| formula | space group | system | functional | remark | result |
|---|---|---|---|---|---|
| rhombohedral La₈Ir₃RhAu₃ | R-3m, rhombohedral | - | MS0 | - | N(E) within ~0.4 eV of E_F 0.571 states/eV per atom |
| tetragonal RuPtAl₂ | P4/mmm, tetragonal | - | r2SCAN | - | N(E) within ~0.4 eV of E_F 0.167 states/eV per atom |
| Mg2Rh2Si | P4/mbm | neutral C interstitial, 40-atom cell | BEEF-vdW | - | N(E) within ~0.4 eV of E_F 0.312 states/eV per atom |
| tetragonal FePtPdCu | I-4m2, tetragonal | - | r2SCAN | - | N(E) within ~0.4 eV of E_F 0.403 states/eV per atom; spin polarization P close to the Fermi level -39.58 %; maximum local spin moment 3.467 μB |
| Sc3Rh4Ga | R-3m | neutral Ga-on-Sc antisite (14-fold site), 32-atom cell | optPBE-vdW | - | N(E) within ~0.4 eV of E_F 0.386 states/eV per atom |
| VFeIrRh | I-4m2 | Al substituting for Fe, 1 in 8 | PBEsol | doubtful | N(E) within ~0.4 eV of E_F 0.862 states/eV per atom; spin polarization P close to the Fermi level -1.28 %; M_tot per cell 2.587 μB; maximum local spin moment 2.399 μB |
| trigonal TiV₃C₂Ge₂ | P3m1, trigonal | - | HISS | - | N(E) within ~0.4 eV of E_F 0.342 states/eV per atom |
| MnRuFeAl | R3m | - | PBEsol | doubtful: the average over energy may be far from the value at the Fermi level itself, and can even change the other way | N(E) within ~0.4 eV of E_F 0.604 states/eV per atom |